DFT results

When Rh self-adatom on fcc Rh(100) (larger periodic cell containing 175 sites, ideal bulk-truncated surface) is calculated with RPBE (remark: not checked against measurements), the formation energy, with the bulk as the reference state is 0.68 eV.

When the reaction Sc(NMe2)* + 2 F* → Sc vacancy + ScF2(NMe2)(g) at a top Sc atom (originally bonded to 5 F) on ScF3(100) at its fivefold site (1.62 nm² surface cell) is calculated with r²SCAN+rVV10 (remark: not checked against measurements; a state may be metastable; the vacancy's form may be peculiar to r2SCAN+rVV10), the etch product desorption energy is 5.52 eV.

We ran r2SCAN on N_O in amorphous In-Ga-Zn-O (In:Ga:Zn = 2:1:1) (original O-site coordination: Ga, Zn and In at 1.84, 1.86 and 2.14 Å, respectively) (remark: a learned potential made the glass; not checked against measurements, and a related check on crystals missed; one site in one model) and found that its reaction energy for filling the oxygen vacancy with ½N2 (charge state 0 → -1, Fermi level at the CBM, negative if favorable) is 0.24 eV and its reaction energy for filling the oxygen vacancy with ½N2 (charge state +2 → -1, Fermi level at the CBM, negative if favorable) is 1.14 eV.

When the gas-phase dissociative electron attachment e⁻ + CoMe → Co + CH3⁻ is calculated with PBE0-D3(BJ)//ωB97X-D3(BJ) (remark: not checked against measurements; the double hybrid and the other functionals disagree), the thermodynamic threshold energy at 0 K is 2.42 eV.

When Fe on Ga's site next to a vacancy of Ga in wurtzite GaN (space group P63mc) (charge -3, spin 5/2, about C1 symmetry, nucleus: Fe with 4 N at 1.83 to 2.03 Å, part of the defect and with the most spin) is calculated with HSE06 (remark: transition-metal guests' couplings missed their lab check; the orbital term is left out, and may be large), the ⁵⁷Fe isotropic HFC constant is -12.7 MHz and the b(⁵⁷Fe) in A∥ = a + 2b is 0.55 MHz.

When the reaction HCHO* → CH2* + O* on Ir(111) precovered with 13.6 F per nm² (1.03 nm² cell) is calculated with optB88-vdW//rev-vdW-DF2 (remark: not checked against measurements), the ΔE of reaction with adsorbates at infinite separation is 1.42 eV.

We ran HSE06 on F replacing N in the TiN(001)/m-HfO2(010)/TiN(001) MIM stack (in the interfacial atomic layer of the electrode at interface 1, 5 Ti nearest neighbours, areal density 9.4×10¹³ cm⁻²) (remark: one site in one model; not checked against measurements) and found that its formation energy with EF at the electrode Fermi level, relative to F2 and N2 molecules is -1.30 eV.

When the band of the antisymmetric C-H stretch of CH2 bonded to C and Si (mixed with the antisymmetric C-H stretch of CH2 bonded to two C; one mode per cell) at the reacting site after the step O-H* + Si(nPr)(OMe)3 → O-Si(nPr)(OMe)2* + MeOH on alpha-cristobalite SiO2 (101) surface carrying 4.9 × 10¹⁴ single silanols/cm² (cell area 1.6 nm²) is calculated with r²SCAN+rVV10 (remark: the product may have lower forms), the average length of the stretching bonds is 1.098 angstrom, the Cartesian IFC between the bonded atoms in the bond direction is 28.9 eV/Å² and the share of the assigned vibration in the band is 72 %.

We ran r²SCAN ΔSCF on r²SCAN+rVV10 geometries on a surface Ti atom (bonded to 5 N, and to Cl of the adsorbate; 0.1 Å above the adsorbate-free surface's top heavy atom; one of 2 alike) beside the adsorbed product of the step MoO2Cl* → MoO2* + Cl* (earlier: MoO2Cl2 dissociates at its bond to Cl) on bare TiN(100) (coverage 0.86 per nm²) (remark: its lab check passed, but had no case like this; its calibration, in a metal, may not carry over; the product may have lower forms) and found that its Ti 2p3/2 core-level binding energy relative to EF (calibrated against one experimental peak) is 455.36 eV.

We ran r²SCAN-D4/SMD//B3LYP-D4 with no outer waters and a literature proton hydration energy on the acid–base equilibrium [Fe(C3H4N2)(H2O)5]²⁺ ⇌ H⁺ + [Fe(C3H4N2)(OH)(H2O)4]⁺ in aqueous medium (ligand, in any protonation state: imidazole) (remark: the same calculation in ωB97M-V/SMD missed its lab check; the method's mean absolute error on like measurements is 4.0 log units) and found that its pK_a at 25 °C is 8.6.

When Sc in place of Al paired with O in place of N at the 180° domain wall on (21-30) in wurtzite AlN (an IDB* with a kink every 2½ cells, whose step moves those kinks, charge +1, defect at (0.333, 0.667, 0) and (0.667, 0.333, 0) of the non-polar parent's cell, one defect per 82 Å² of wall) is calculated with PBEsol on r²SCAN+rVV10 geometries (remark: not checked against measurements; uncorrected for its images' field, which can attract the wall), the trapping energy of the defect at the domain wall, positive if attractive is 0.234 eV and the abs(ΔE) between the two domains is 0.001 eV.

When an isolated pair of neutral Na and In atoms (lowest electronic state found, relative to the separate atoms) is calculated with scalar-relativistic ωB97M-V (remark: not checked against measurements), the V(r = 1.8 Å) is 4.504 eV, the V(r = 2 Å) is 2.318 eV, the V(r = 2.2 Å) is 0.976 eV, the V(r = 2.4 Å) is 0.223 eV and the V(r = 2.6 Å) is -0.317 eV.